Task: estimate the HSE06+BSE result for BiNbO4 (C2/c).
Answer: RI at 589 nm (incl. excitons) 2.741

Q: What does DFT-LDA give for orthorhombic Cs₂Pt₃Te₄ (Fmmm, #69)?
A: The formation energy from the elements is -0.60 eV atom⁻¹.

Task: estimate the r2SCAN0 result for InGa3P3As (R3m) (-0.5% biaxial strain in the (0001) plane).
Answer: calculated band-gap energy 2.10 eV

Task: estimate the GGA-PBEsol result for orthorhombic PdNi₂AgSn₂ (Cmmm, #65) (+2.4% biaxial strain in the (100) plane).
Answer: lowest ω_opt(Γ) (< 0 if imaginary) 24.23 1/cm

Q: What does PET-OMat-S (machine-learned potential) give for rhombohedral MgLu₂SiO₆ (R3̄, #148) (remark: without LO-TO splitting)?
A: The highest phonon wavenumber at q = 0 (without LO–TO splitting) is 737 1/cm.

Q: What does DFT-LDA give for trigonal In₃Al₃P₅N (P3m1, #156)?
A: The volume per atom is 20.6 Å^3/atom.

Q: What does PET-OMat-S (machine-learned potential) give for monoclinic CuBi₂VO₆ (C2/m, #12)?
A: The Hill shear modulus is 33.30 GPa, the polycrystalline Young's modulus (Hill) is 89.92 GPa, the Poisson's ratio (Voigt–Reuss–Hill average) is 0.350, the polycrystalline longitudinal sound velocity is 4.249 km s⁻¹, the S-wave velocity of the polycrystalline material is 2.041 km s⁻¹ and the ΘD (elastic) is 290.1 K.

Task: estimate the DFT-LDA result for tetragonal KRb₂F₃ (I4/mmm, #139) (remark: doubtful: it relaxed to a cell whose proportions differ from the given one's by over 8%).
Answer: directionally averaged hole effective mass (harmonic mean) 4.192 mₑ

Q: What does r2SCAN meta-GGA give for Y4Lu2WO12 (P-1)?
A: The εs is 22.6.

Task: estimate the r2SCAN+SOC result for tetragonal LaPdGa₂Si (I4mm, #107).
Answer: calculated band-gap energy 0.00 eV

Q: What does HSE06 hybrid DFT give for trigonal HfWS₂Te₂ (P3m1, #156)?
A: The DOS near EF (about ±0.2 eV) is 0.230 states/eV per atom.

Q: What does AM05 give for rock-salt ZrN (Fm-3m) (remark: without LO-TO splitting)?
A: The highest phonon wavenumber at q = 0 (without LO–TO splitting) is 500 1/cm.

Task: estimate the r2SCAN meta-GGA result for rhombohedral CsRb₂BiF₆ (R3, #146) (-1% biaxial strain in the (0001) plane).
Answer: out-of-plane strain normal to (0001) 1.831 %

Q: What does GGA-PBEsol give for Si2CN4 (Aea2) (+1.5% shear strain between [001] and [100])?
A: The lowest ω_opt(Γ) (< 0 if imaginary) is 94.70 1/cm, the direction-averaged optical dielectric constant is 3.568 and the long-wavelength index of refraction (isotropic average) is 1.889.

Q: What does PBEsol+D3 give for monoclinic NaH₂I (P2₁/m, #11)?
A: The formation energy from the elements is -0.75 eV atom⁻¹.

Q: What does GLLB-SC give for tetragonal In₂CdF₄ (I4/mmm, #139) (+3.6% biaxial strain in the (001) plane)?
A: The calculated band-gap energy is 1.89 eV.